First-principles data

* wolframite-type InVO4: r2SCAN with independent particles and G0W0's gap, where absorption reaches 1 per μm absorption onset (α = 1 μm⁻¹) 3.13 eV
* tetragonal Ba2CaMg2As2F4 [I4/mmm, no. 139], gap: HSE06, wavelength: 193, thickness: 500: r2SCAN with independent particles and HSE06's gap, where absorption reaches 1 per μm (remark: 0.83 eV above the gap) absorption onset (α = 1 μm⁻¹) 3.02 eV
* monoclinic CaTh2O5 [P2_1/c, no. 14]: r2SCAN with independent particles and HSE06's gap, where absorption reaches 1 per μm (remark: by direct transitions alone, 0.13 eV above the indirect gap) absorption onset (α = 1 μm⁻¹) 5.74 eV
* orthorhombic BaTb2S4 [Pnma, no. 62]: r2SCAN+rVV10 with independent particles and HSE06's gap, where absorption reaches 1 per μm (remark: 0.77 eV above the gap) absorption onset (α = 1 μm⁻¹) 3.35 eV
* orthorhombic RbKAuSb [Pmmn, no. 59]: r2SCAN+rVV10 with independent particles and HSE06's gap, where absorption reaches 1 per μm (remark: 0.37 eV above the gap) absorption onset (α = 1 μm⁻¹) 1.91 eV
* trigonal GaAsHCl [P3m1, no. 156]: r2SCAN with independent particles and HSE06's gap, where absorption reaches 1 per μm absorption onset (α = 1 μm⁻¹) 2.23 eV
* orthorhombic LuCuO3 [Pnma, no. 62]: r2SCAN+U+rVV10 with independent particles and r2SCAN+U+rVV10's gap, where absorption reaches 1 per μm (remark: by direct transitions alone, 0.05 eV above the indirect gap) absorption onset (α = 1 μm⁻¹) 1.23 eV
* trigonal Nb2V4O9 [P-3c1, no. 165]: r2SCAN+U with independent particles and r2SCAN+U's gap, where absorption reaches 1 per μm absorption onset (α = 1 μm⁻¹) 0.86 eV
* rhombohedral Zn3SnGeTe5 [R3m, no. 160]: r2SCAN with independent particles and HSE06's gap, where absorption reaches 1 per μm (remark: by direct transitions alone, 0.14 eV above the indirect gap) absorption onset (α = 1 μm⁻¹) 1.24 eV
* tetragonal NaPrS2 [P4/mmm, no. 123]: r2SCAN+rVV10 with independent particles and HSE06's gap, where absorption reaches 1 per μm (remark: 1.49 eV above the gap) absorption onset (α = 1 μm⁻¹) 2.62 eV
* LiCu4B9C12N9I5 [P1], gap: HSE06, wavelength: 589, thickness: 500: r2SCAN+rVV10 with independent particles and HSE06's gap, where absorption reaches 1 per μm absorption onset (α = 1 μm⁻¹) 0.93 eV
* IrB [F-43m]: an independent-particle absorption spectrum (r2SCAN, shifted to G0W0's gap) absorption onset (α = 1 μm⁻¹) 0.47 eV, calculated absorption onset relative to the band gap 0.00 eV, birefringence Δn at 589 nm 0.000, refractive index at a wavelength of 589 nm 3.90